We ran DFT-r2SCAN on Pt₅Mg₂Si [No. 55] and found that its interband part of Im ε(ω) at a photon energy of 0.5 eV is 27, its interband part of Im ε(ω) at a photon energy of 0.75 eV is 40, its interband part of Im ε(ω) at a photon energy of 1 eV is 45, its interband part of Im ε(ω) at a photon energy of 1.25 eV is 50, its interband part of Im ε(ω) at a photon energy of 1.5 eV is 49 and its interband part of Im ε(ω) at a photon energy of 2 eV is 30.

When Zr2Cu3Zn [P63/mmc] is calculated with DFT-r2SCAN, the zz component of the Zr electric-field-gradient tensor in its principal axis system is -0.32 ×10²¹ V/m², the ηQ(Zr) is 0.00, the unsigned quadrupole coupling constant (QCC) of Zr is 1.36 MHz, the Zr NQR frequency ν_NQR (highest line) is 0.408 MHz, the zz component of the Cu electric-field-gradient tensor in its principal axis system is 0.80 ×10²¹ V/m² and the ηQ(Cu) is 0.72.